Computed values

[PBEsol ΔSCF on r²SCAN+rVV10 geometries] (001)-oriented monoclinic HfO2 after surface hydroxylation (7.6 × 10¹⁴ OH/cm² in bridging sites), Hf atom (in Cl2HHfO; bonded to O and 2 Cl, and to 3 O of the surface) of the adsorbed product of the step O-HfCl3* + H2O → O-HfCl2(OH)* + HCl (earlier: HfCl4 binds at O-H and loses Cl as HCl), areal coverage of 0.95 per square nanometer (remark: not checked against measurements; the product may have lower forms; less sure for a transition metal in a compound): Hf 4f7/2 XPS peak shift in binding energy, referenced to Hf with 4 bonded Cl neighbours in HfCl4 vapour = -2.43 eV
[transition-state theory with Eckart tunneling on PW6B95-D3(BJ)//ωB97X-D3(BJ)] gas-phase abstraction Al(CH3CH(CH3)O)(CH3)2 + H → Al(CH3CH(CH2)O)(CH3)2 + H2: common logarithm of the high-pressure limiting rate coefficient in cm³ molecule⁻¹ s⁻¹ at 100 °C = -15.4, common logarithm of the high-pressure limiting rate coefficient in cm³ molecule⁻¹ s⁻¹ at 200 °C = -14.6, common logarithm of the high-pressure limiting rate coefficient in cm³ molecule⁻¹ s⁻¹ at 300 °C = -14.1, common logarithm of the high-pressure limiting rate coefficient in cm³ molecule⁻¹ s⁻¹ at 400 °C = -13.6